Sr3MgZr4O12 (space group P-42m) by r2SCAN => electron band mass 1.02 m_0
GeBr4 (space group I-42m), external pressure of 1.5 GPa by HSE06+D3 (remark: doubtful) => electron band mass 1.15 m_0
Zr2Pt2GaBi (space group I-42d), +2% biaxial strain in the (110) plane, other dimensions held by HSE06 => electron band mass 0.71 m_0
ilmenite-type CaSnO3 by HSE06 => electron band mass 0.38 m_0